Calculated properties

crystal	space group	system	method	density of states within about 0.4 eV of the Fermi energy [states/eV per atom]
lanthanum osmium boride (LaOs2B2)	#70	substitutional carbon on the boron site (C_B), 1 out of 12	r2SCAN	0.360